Crystal, Space group, Theory, Remark, K0 [GPa], lab value
tetragonal ordered Mg0.5Zn0.5Y, P4/mmm, DFT (PBEsol), -, 51, -
Au3AgCu2, P4/mmm, EAM (force field), -, 131, -
orthorhombic La2RhPtGa6, Amm2, PET-OMAD-S (machine-learned potential), -, 89, -
tetragonal HfTi2Al4, I4/mmm, PET-OMAD-S (machine-learned potential), -, 103, -
rhombohedral CaCu4P2, R-3m, MACE-MPA-0 (machine-learned potential), -, 98, -
cubic RhAl3, Pm-3n, DFT-LDA, -, 151, -
Rb3Ag3Sb2, R-3m, PET-OMat-S (machine-learned potential), -, 15, -
Ti4RuAlC2, P-6m2, PET-OMat-S (machine-learned potential), -, 161, -
CuAu-ordered copper aluminum diselenide, -, DFT (PBEsol), -, 74, "CuAlSe2 (chalcopyrite, I-42d): bulk modulus 84 GPa"
Ag2Al2SSe3, C2, MACE-MPA-0 (machine-learned potential), -, 52, -
tetragonal BeZnGe2As4, I-42m, DFT (PBEsol), -, 72, -
Fr2Au6Se3S, Cm, PET-MAD-S 1.6+D3(BJ) (machine-learned potential), doubtful: it relaxed to a cell whose proportions differ from the given one's by over 8%, 17, -
monoclinic Ag2AlBTe2Se2, C2, PET-OMAD-S (machine-learned potential), -, 59, -
tetragonal Sc2HfGa5, I4mm, PET-OMat-S (machine-learned potential), -, 85, -
ZnAl4Sb4S, R3m, PET-OMat-S (machine-learned potential), -, 49, -
CdZn5SSe5, Cm, r2SCAN meta-GGA, -, 64, -
trigonal Cu2ZrAs2, P-3m1, HSE06 hybrid DFT, -, 113, -
Ca2CdI6, C2/m, rVV10, -, 17, -
tetragonal Zr2Pt2GaSb, I-42d, DFT (PBEsol), -, 148, -
tetragonal TiCu2Si, P4/mmm, DFT (PBEsol), -, 159, -
tetragonal Ta5Pd2, I4/mmm, DFT (PBEsol), -, 216, -
tetragonal Cd5SSe3Te, I4mm, PET-OMAD-S (machine-learned potential), -, 60, -
orthorhombic Pb2SrS3, Immm, PET-MAD-S 1.6 (machine-learned potential), -, 54, -
monoclinic SrY2Te4, P2/m, SevenNet-0 (machine-learned potential), -, 28, -